Crystal & Space group & System & Method & E_vac − E_F [eV] \\
\hline
Ga5 Pt1 Rh4 & P4/mmm, No. 123 & (110) slab, 8.3 Å thick & GGA-PBEsol & 4.86 \\
Ta3C2 & R-3m & (11-20) surface, 7.8 Å film & r²SCAN & 3.63 \\
Nb7Ru & I4/mmm & (100) surface, 11.4 Å film & HSE & 4.52 \\
Ag3 As1 Ca3 Sb2 & P-62m, No. 189 & (10-10) slab, 19.0 Å thick & r²SCAN & 3.08 \\
Pd5 Pt4 Zn1 & Pmmm, No. 47 & (110) slab, 6.7 Å thick & r²SCAN & 5.38 \\
dihafnium silicide & - & thin film exposing the (100) face, around 10 angstroms thick, outermost hafnium swapped out for niobium & GGA-PBEsol & 3.69 \\
Hg2 O1 Rb4 & C2/m, No. 12 & (110) slab, 8.2 Å thick & HSE & 1.81 \\
Rh2 W1 & I4_1/amd, No. 141 & (001) slab, 17.2 Å thick & GGA-PBEsol & 5.04 \\